Simulation summary

CsPt5SnTe2 (space group Cmmm) | r2SCAN | ρ_calc 11.44 g/cm³ | decomposition energy (negative if stable) 66 meV/atom | energy of cohesion 4.58 eV per atom | DOS at the Fermi level 0.28 per eV per atom